{"compound": "GaSn2Bi", "space_group": "I-42d", "method": "derived from Boltzmann transport at a constant relaxation time (r2SCAN's bands fitted to HSE06's, with spin-orbit coupling), and from Boltzmann transport with scattering in proportion to the density of states (r2SCAN's bands fitted to HSE06's, with spin-orbit coupling)", "Seebeck coefficient without doping at 300 K on which both models agree [μV/K]": -19}
{"compound": "TiMoTeSeS2", "space_group": "#164", "system": "temperature: 300, bands: hse06", "method": "derived from Boltzmann transport at a constant relaxation time (r2SCAN's bands fitted to HSE06's, with spin-orbit coupling), and from Boltzmann transport with scattering in proportion to the density of states (r2SCAN's bands fitted to HSE06's, with spin-orbit coupling)", "Seebeck coefficient without doping at 300 K on which both models agree [μV/K]": -7}
{"compound": "WC-type HfS", "space_group": "P-6m2", "method": "derived from Boltzmann transport at a constant relaxation time (r2SCAN's bands fitted to HSE06's, with spin-orbit coupling), and from Boltzmann transport with scattering in proportion to the density of states (r2SCAN's bands fitted to HSE06's, with spin-orbit coupling)", "Seebeck coefficient without doping at 300 K on which both models agree [μV/K]": 38}
{"compound": "antiperovskite Ba3SnO", "space_group": "#221", "method": "derived from Boltzmann transport at a constant relaxation time (r2SCAN's bands fitted to HSE06's, with spin-orbit coupling), and from Boltzmann transport with scattering in proportion to the density of states (r2SCAN's bands fitted to HSE06's, with spin-orbit coupling)", "Seebeck coefficient without doping at 300 K on which both models agree [μV/K]": -1}